Calculated properties

vdW-DF2 run on HfSnS4 in P3m1, No. 156, Nb on the Hf site (NbHf) (site 1 of 2), substitution level 1/6 finished: substitution energy = 2.4 eV
r²SCAN run on TiCoSi in P-62m, No. 189, Nb on the Ti site (NbTi), substitution level 1/9 finished: substitution energy = 0.5 eV
r²SCAN run on TiNb5Al2C4 in P3m1, No. 156, Sn on the Nb site (SnNb) (site 2 of 5), substitution level 1/20 finished: substitution energy = 4.2 eV
rev-vdW-DF2 run on pyrochlore Y2Ir2O7, Sb on the Ir site (SbIr), substitution level 1/8 (remark: doubtful: it includes the strain energy of another functional's geometry) finished: substitution energy = -0.7 eV
PBEsol run on V4Ru3Co in P4/mmm, No. 123, Mo on the Ru site (Mo_{Ru}) (8-fold site), substitution level 1/12 finished: substitution energy = -0.4 eV
HSE06 run on Ta3Nb5P8 in Cm, No. 8, C on the P site (CP) (site 4 of 8), substitution level 1/16 finished: substitution energy = 2.7 eV
r2SCAN+SOC run on RuIn2 in P4/mmm, No. 123, Cd on the In site (CdIn), substitution level 1/16 finished: substitution energy = 0.4 eV
HSE06 run on SnSb2Te4 in R-3m, No. 166, I on the Te site (ITe) (3-fold site), substitution level 1/16 (remark: doubtful: it includes the strain energy of another functional's geometry) finished: substitution energy = 0.5 eV
HSE06 run on TiPtSi in Pnma, Zr substituting for Ti, 1 in 8 finished: substitution energy = -0.4 eV
r2SCAN+rVV10 run on fluorite-type PtAl2 in Fm-3m, No. 225, Pd on the Al site (PdAl), substitution level 1/16 (remark: doubtful) finished: substitution energy = 1.2 eV
r²SCAN run on BaCu2O2 in I4_1/amd, No. 141, Re on the Cu site (ReCu), substitution level 1/12 (remark: doubtful) finished: substitution energy = 3.0 eV
PBEsol run on Ta2Mo3 in I4/mmm, No. 139, vanadium on the Mo site (14-fold site), substitution level 1/15 finished: substitution energy = 0.2 eV